Calculations on CuBF5 (space group P4/n) with r²SCAN+U yield a main component Vzz of the EFG tensor at Cu of 27.0 ×10²¹ V/m², an asymmetry parameter η of the Cu EFG tensor of 0.00, a magnitude of e²qQ/h at the Cu site of 144 MHz, a maximum copper nuclear quadrupole resonance (NQR) frequency of 71.8 MHz, a main component Vzz of the EFG tensor at B of 0.138 ×10²¹ V/m² and an asymmetry parameter η of the B EFG tensor of 0.00.
Calculations on RbNTeO3F4 (space group P-1) with r²SCAN yield an electron effective mass along a direction 24° from [1−1−1] of 11 m_e, an electron effective mass along a direction 23° from [11−1] of 22 m_e and an electron effective mass along a direction 20° from [1−11] of 25 m_e.
With r²SCAN, we obtain for Ga8Ag3Sr3 (space group Immm) an average net Bader charge per Sr atom of 1.34 e, an average net Bader charge per Ag atom of -0.39 e and an average net Bader charge per Ga atom of -0.35 e.
With r²SCAN, we obtain for MgTiIrCu (space group F-43m) a shortest Mg–Cu bond length of 2.66 angstrom and a shortest Ti–Ir bond length of 2.66 angstrom.
Calculations on BiLi5O5 (space group C2/m) with r²SCAN shifted to the HSE06 gap yield a long-wavelength limit of the optical refractive index n∞ of 1.86, an electronic contribution to the dielectric constant of 3.46, a n(589 nm) of 1.92, an optical birefringence (λ → ∞) of 0.021, a birefringence Δn at 589 nm of 0.024 and an Abbe's number of 20.
With r²SCAN, we obtain for Sr2Pd4ZnGa3 (space group P-4m2) an abs. cross section per particle volume (small sphere in water, 400–700 nm) of 33 μm²/μm³ and an abs. cross section per particle volume (small sphere in water, 700–1350 nm) of 4.1 μm²/μm³.
With r²SCAN+U+rVV10, we obtain for MnTl2RbI6 (space group P1) a shortest Mn–I bond length of 2.79 angstrom, a shortest Tl–I bond length of 3.12 angstrom and a shortest Rb–I bond length of 3.61 angstrom.
With r²SCAN+U, we obtain for CaUP2O8 (space group Pnma) a mean Bader atomic volume of calcium of 11.4 Å^3, a mean Bader atomic volume of uranium of 16.1 Å^3, a mean Bader atomic volume of phosphorus of 2.7 Å^3 and a mean Bader atomic volume of oxygen of 14.6 Å^3.